PBEsol run on Mn2B5 (space group P63/mmc), (10-11) surface, no spin finished: surface energy = 3.47 J/m²